Crystal & Symmetry & Method & Lightness (L*) & CIELAB a* & b* & Metric chroma C*ab \\
\hline
orthorhombic W3Mo5 & Pmm2 & r2SCAN meta-GGA & 80 & 1 & 0.00 & 1 \\
tetragonal HfNbSn & I4/mmm & r2SCAN meta-GGA & 78 & -1 & 4 & 4 \\